Simulation summary

As2 O1 Te2 (R3m) by PBE+D3(BJ) (remark: without LO-TO splitting) → highest-frequency Γ mode without LO–TO splitting 252 cm^-1
Ge1 Pb2 Te3 (P3m1) by MACE-MPA-0 (machine-learned potential) (remark: doubtful) → formation energy -0.30 eV per atom